## the 180° domain wall on (11-20) in wurtzite CuI, the armchair inversion boundary, at +3% biaxial strain across the polar axis
HSE06 on r2SCAN+rVV10 geometries results
remark: not checked against measurements; small changes of the gap are unreliable
computed bandgap energy (of a single domain, on the supercell's k-mesh): 2.60 eV
computed bandgap energy (with the walls, on the supercell's k-mesh): 2.57 eV
VBM energy measured from the VBM of a single domain: -0.04 eV
ΔEc relative to a single domain: -0.06 eV

## amorphous phase of In-Ga-Zn-O with 2:1:1 cation stoichiometry, O atom (bonded to 2 In and 2 Zn; 3.81 Å from the defect) at interstitial H (charge +1; as a hydroxyl; nearest metals Ga at 2.4 Å, In at 2.7 Å, In at 2.8 Å, Ga at 2.9 Å and Zn at 3.0 Å)
DFT (r2SCAN) results
remark: not checked against measurements; a learned potential made the glass; without the cell's charged background, about 0.2 eV higher per unit of positive charge; with the core hole its sign may differ
initial-state chemical shift of the O 1s binding energy from its mean in the defect-free film: 0.44 eV
initial-state O 1s core-level binding energy shift relative to the same atom in the defect-free structure: 0.26 eV

## amorphous InGaZnO4 (cooled at 3 K/ps), O atom (neighbours Ga at 1.83 Å (which has 4 O), Zn at 1.92 Å (4 O), Zn at 1.93 Å (4 O)), defect-free, quenched sample 1, 1 eV broadening, energy scale calibrated to ZnO's measured peak
r2SCAN with a full core hole results
remark: such values missed their lab check; a learned potential made the glass
O K-edge absorption onset at a cross section of 0.25 Mb: 532.58 eV
O K-edge absorption centroid position in the 528–548 eV window: 538.53 eV
1st peak energy in O K-XANES (of 2 peaks): 535.0 eV
photon energy of O K-edge absorption peak 2 of 2: 546.7 eV

## gas-phase DI process e⁻ + ZrCl3(NSi2H6) → 2e⁻ + ZrCl3⁺ + NSi2H6
B2GP-PLYP-D3(BJ)//ωB97X-D3(BJ) results
remark: not checked against measurements
minimum energy thermochemically required for the reaction at 0 K: 12.70 eV

## La2Si2O7 in the amorphous state, reaction Si-O + H2O → Si-OH + H-O of one molecule with one Si-O bond, at one 1.59 Å bond between the attacked Si (bonded to 4 O) and the leaving O (bonded to 1 Si and 2 La, at 105° and 141° to the bond), selected for its low transition state
r2SCAN+rVV10 results
remark: a learned potential made the glass
computed Γ-point band gap of the cell before the molecule is introduced: 4.90 eV
computed cell bandgap at the Γ point with the molecule adjacent, prior to reaction: 4.84 eV

## tetragonal perovskite barium metatitanate, zirconium incorporated on the barium sublattice
hybrid DFT (HSE06) results
remark: the perfect host is probably unstable at 0 K; less sure for a partly filled d or f shell; the host's gap is unsure
(+1/+2) double donor level above the valence band: 3.27 eV
(+1/+2) double donor level below the conduction band: 0.10 eV

## uncovered Ru(0001) surface, reaction F* + BF2* → BF3 (ligand's removal by a reducing agent's fragment; following BF3 → BF2* + F*; the grafted B is bonded to one Ru of the surface), in-plane supercell area 1.01 nm²
r2SCAN+rVV10 results
transition-state interatomic distance of the B–F bond made in the reaction: 2.21 Å
transition-state interatomic distance of the B–Ru bond broken in the reaction: 3.32 Å
TS bond length r(F–Ru), shortest of 4 bonds broken in the reaction: 1.98 Å
TS bond length r(F–Ru), longest of 4 bonds broken in the reaction: 3.36 Å
lower bound on ν_imag at the transition state: 158 cm⁻¹

## bare C54 TiSi2(001) surface, reaction MoCp2H2 → MoH(C5H5)2* + H* (MoCp2H2 = bis(cyclopentadienyl)dihydridomolybdenum), in-plane cell area 1.57 nm²
rev-vdW-DF2//r2SCAN+rVV10 results
remark: not checked against measurements; a structure isn't fully relaxed; the slab has a lower form
E(adsorbed products) − E(separated reactants): -2.14 eV